Computed values

Within LAK, an ordered K<sub>0.5</sub>Na<sub>0.5</sub>GeAs(11-20) slab in P3m1 (7.6 Å film) is found to have an electron affinity of 2.52 eV.
Sr<sub>3</sub>Au<sub>4</sub>Al<sub>2</sub> in C2/m was studied in GGA-PBEsol (remark: without LO-TO splitting), where its highest zone-center phonon equals 266 cm⁻¹.
Within r2SCAN meta-GGA, W at the As position (6-fold site) in alpha-As<sub>2</sub>Te<sub>3</sub> in C2/m (1 in 12) is found to have a net spin moment of the cell of 3 μB and a largest spin moment on one atom of 1.904 μB.
A sheet of SrGe2P2 in R-3m (1 layer) was studied in HISS (remark: doubtful: this k-mesh is coarse for a metal), where its electron affinity equals 3.76 eV.